formula; symmetry; functional; result
CsLuMnO3; #63; r²SCAN+U shifted to the HSE06 gap; "onset of direct absorption at 1 per μm 3.42 eV; theoretical onset above band gap 0.46 eV; onset of direct absorption at 10 per μm 5.12 eV; direct absorption at 589 nm 0.00 per μm; efficiency of an ideal solar cell 0.5 μm thick by direct absorption 1.5 %"
C17H18O5; #5; r²SCAN+SOC; "valence spin splitting 0.00 meV; conduction spin splitting 0.00 meV"